DFT results

| Crystal | System | Functional | Remark | Mean Bader charge on Y atoms [e] | Mean Bader charge on Zr atoms [e] | Mean Bader charge on Ce atoms [e] | Mean Bader charge on O atoms [e] |
|---|---|---|---|---|---|---|---|
| ZrO2 in the polar orthorhombic Pca2_1 structure with Y replacing 12.5% and Ce replacing 6.25% of the cations, charge-balanced by vacancies on 3.12% of the O sites | relaxed lattice parameters and positions (zero stress), one Zr26Y4Ce2O62 SQS, no configurational averaging | r²SCAN+rVV10 | the polar phase is strongly distorted | 2.25 | 2.68 | 2.40 | -1.35 |